- IrPdPt in C2/m: r2SCAN meta-GGA plasma energy ħω_p 5.44 eV, rms Fermi velocity ⟨v_F²⟩^(1/2) 3.82 ×10⁵ m/s, electrical resistivity times electron MFP 7.09 ×10⁻¹⁶ Ω m², lowest plasma frequency ω$_{p}$ 4.33 eV, max. plasma freq. 6.36 eV, ρλ product along the best axis 5.53 ×10⁻¹⁶ Ω m²
- LaNi$_{9}$Si$_{3}$ in C2/m: r2SCAN meta-GGA unscreened plasma energy of the conduction electrons 2.66 eV, smallest principal Drude plasma energy ħω_p 2.44 eV, lowest plasmon excitation energy 15.61 eV, localized surface plasmon resonance quality factor −ε$_{1}$/ε$_{2}$ at 633 nm 0.25, solar absorptance of an opaque sample 38 %, VLT (10 nm film) 24 %